Computed values

KTl₃Se₂ [C2/m, #12], (201)-oriented surface by r2SCAN+rVV10 -> valence band maximum below the vacuum level 3.49 eV
HgGeTe [Pnma, #62], (100)-oriented surface by r2SCAN+rVV10 -> valence band maximum below the vacuum level 4.40 eV
LaSbS3 [P21/c], (001) surface by r2SCAN -> valence band maximum below the vacuum level 5.89 eV
HgCdAsBr [Pmma, #51], (001)-oriented surface by r2SCAN+rVV10 -> valence band maximum below the vacuum level 5.88 eV
Hg3CdS4 [I-42m], (001) surface by r2SCAN+rVV10 -> valence band maximum below the vacuum level 5.83 eV
Ca₃Al₂TiSi₃O₁₃F₂ [P1̄, #2], (104̄)-oriented surface by r2SCAN -> valence band maximum below the vacuum level 6.73 eV
cobalt gallate [Fd3̄m, #227], (100)-oriented surface by r2SCAN+U+rVV10 -> valence band maximum below the vacuum level 5.81 eV
AgMgGaTe3 [I-42d], (110) surface by r2SCAN+rVV10 -> valence band maximum below the vacuum level 5.62 eV
MgNiSiO₄ [Imma, #74], (001)-oriented surface by r2SCAN+U -> valence band maximum below the vacuum level 6.77 eV
Sr2ZnWO6 [P21/c], (010) surface by r2SCAN -> valence band maximum below the vacuum level 6.18 eV
Mg₂SnGeN₄ [Pmn2₁, #31], (010)-oriented surface by r2SCAN+rVV10 -> valence band maximum below the vacuum level 4.89 eV
As₂TeSe₂ [C2/m, #12], (100)-oriented surface by r2SCAN -> valence band maximum below the vacuum level 5.09 eV